rev-vdW-DF2 on r2SCAN+rVV10 geometries run on non-crystalline HfO₂, one triplet O2 molecule, at one cell's bottleneck, in a ring of 4 Hf and 4 O atoms, centred 1.77 Å from the nearest atom of the undisturbed glass, closest contact O to O 2.09 Å (remark: not checked against measurements; a learned potential made the glass; the search can miss sites where the gas takes an electron or reacts; for the intact gas, which may also react with the glass; the gas is partly an ion, which semilocal DFT favours; some of the gas's spin passes to the glass; a lower path may be missing) finished: permeation activation energy E_P (maximum along the most favorable pathway through the glass, measured from the free gas) = 3.98 eV, migration barrier from the lowest-energy site to the highest saddle point on the most favorable path through the glass = 2.86 eV
r2SCAN on HSE06 geometries run on hexagonal La2O3 in P-3m1, Ge on La's site next to Si on La's site, charge -1, spin 1/2, about C1 symmetry, nucleus: O with 3 La at 2.24 to 2.32 Å, 3.15 Å from the atom with the most spin (remark: this charge is never the stable one; in a test radical the isotropic part was over 25% off the all-electron value) finished: ¹⁷O isotropic hyperfine coupling constant = -14.1 MHz, anisotropic ¹⁷O hyperfine coupling constant b (A∥ = a + 2b) = -2.43 MHz
r2SCAN run on monoclinic zirconium(IV) oxide in P2₁/c, nearest-neighbor Nb_Zr–Y_Zr pair, ground-state configuration in each charge state (remark: its two charges lie on unlike sites or axes; not checked against measurements) finished: (0/-) acceptor level above the valence band = 3.42 eV, pressure coefficient of ε(0/-1) − E_V = 16 meV/GPa, pressure coefficient of the depth of the (0/-1) charge transition level below the conduction band edge = -15 meV/GPa
HSE06 on r2SCAN geometries run on calcium interstitial in amorphous LaAlO₃, electron chemical potential at midgap (remark: not checked against measurements; a learned potential made the glass) finished: minimum-energy charge state q = 2 e